DFT results

Within PET-OMAD-S (machine-learned potential), I at the Se position (I_Se) (site 1 of 3) in Cd5HgSe3Te3 [P3m1] (1/9 substitution) is found to have a ΔE_sub of 0.28 eV.
P at the Ge position (P_Ge) in La2GeI2 [R-3m] (1/7 substitution) was studied in r2SCAN+D3(BJ) (remark: doubtful), where its ΔE_sub equals -1.80 eV.